First-principles data

According to r2SCAN+rVV10, orthorhombic BaLuGaSe$_4$ (Pnma, no. 62) has a ΔE$_f$ of -1.68 eV atom⁻¹.